{"compound": "diamond cubic Si", "space_group": "#227", "system": "O interstitial next to the H interstitial, charge +1", "method": "r2SCAN meta-GGA", "remark": "such values missed their lab check; one k-point can split like atoms by about 0.3 eV; the frozen core may make Si's shifts 10 to 20% too large", "Si 2p XPS binding energy shift from the pristine host (initial-state approximation, one atom 1.1 Å away from the defect center) [eV]": 1.32, "Si 2p XPS binding energy shift from the pristine host (initial-state approximation, one atom 2.1 Å away from the defect center) [eV]": 1.11, "Si 2p BE(defective) − BE(pristine), initial state only, 2-atom mean for the lower-valued of 2 kinds of site at 2.9 Å from the defect centre [eV]": 0.26, "initial-state Si 2p core-level binding energy shift relative to the pristine crystal for an atom 2.9 Å from the defect center (higher value of 2 inequivalent site types at that distance) [eV]": 0.70, "initial-state Si 2p BE shift vs. the perfect crystal (avg. of 2 atoms, 3.3 Å from defect center) [eV]": 0.46, "Si 2p XPS binding energy shift from the pristine host (initial-state approximation, one atom 3.7 Å away from the defect center) [eV]": 0.30}